DFT results

crystal, symmetry, system, functional, electronic density of states near the Fermi level (within about 0.2 eV) [states/eV per atom]
VAu, No. 11, "(010) surface plane, 8.2 Å thin film", GGA-PBEsol, 0.806